DFT results

Calculations on V4GaGe (P4/mmm) (-2% biaxial strain in the (001) plane) with PBEsol (remark: without LO-TO splitting) yield an ω_max(Γ) of 341 1/cm. With RS-DDH, we obtain for Cd3PCl3 (Pm) a computed minimum direct band gap of 2.847 eV. Calculations on AuAlTe2 (I-42d, No. 122) with MS2 yield a computed minimum direct band gap of 0.678 eV. Calculations on Ag5Zn (P-6m2, No. 187) with PET-MAD-S 1.6 (machine-learned potential) yield an E_form of -0.01 eV per atom. With PET-OMat-S+D3(BJ) (machine-learned potential), we obtain for LiHgBr3 (C2/m, No. 12) (remark: without LO-TO splitting) an ω_max(Γ) of 275 1/cm. Calculations on Ba2LaTaO6 (R-3) with PBEsol (remark: without LO-TO splitting) yield an ω_max(Γ) of 773 1/cm. With r²SCAN+rVV10+SOC, we obtain for AgCu2Al2 (Cm) an electronic DOS in a window of about ±0.2 eV centered on the Fermi energy of 0.166 states/eV per atom. Calculations on SrCa2O3 (P-3m1, No. 164) with PBEsol yield a bulk modulus K of 107 GPa.